Computed values

Tc-Fe-Co compound TcFe2Co in Fm-3m, (110) slab, slab: large | learned potential, on a structure that it relaxed and DFT didn't | MLIP adsorption energy of N (MLIP-relaxed structure, no DFT relaxation) -1.49 eV | MLIP adsorption energy of O (MLIP-relaxed structure, no DFT relaxation) -1.01 eV | adsorption energy of N relative to that of O from a machine-learned potential, on a structure relaxed with that potential rather than DFT -0.48 eV
Y4ON(210) surface in P21/m | learned potential, on a structure that it relaxed and DFT didn't | MLIP adsorption energy of N (MLIP-relaxed structure, no DFT relaxation) -3.79 eV
lanthanum ruthenium bismuth selenide La6RuBi3Se2 in C2/m, (10-1) slab | learned potential, on a structure that it relaxed and DFT didn't | MLIP adsorption energy of N (MLIP-relaxed structure, no DFT relaxation) -1.63 eV